Calculated properties

Calculations on Co_i migration in sinoite (Si2N2O) (path: the lowest for long-range travel along one line, charge 0) with GGA-PBEsol (remark: a rival form or path lies close; the supercell may bias an open shell's anisotropy; not checked against measurements) yield a slope of the migration barrier with tensile biaxial strain in the (001) plane of 21 meV/% and a slope of the migration barrier with tensile strain under uniaxial stress along [100] of -11 meV/%.

With r2SCAN meta-GGA, we obtain for W_i migration in wurtzite BeO (P63mc) (path: the lowest for long-range travel within one plane, charge +2) (remark: a rival form or path lies close; the supercell may bias an open shell's anisotropy; not checked against measurements) a slope of the migration barrier with tensile biaxial strain in the (001) plane of 95 meV/%, a slope of the migration barrier with tensile strain under uniaxial stress along [100] (minimum over orientations) of -8 meV/% and a slope of the migration barrier with tensile strain under uniaxial stress along [100] (maximum over orientations) of 94 meV/%.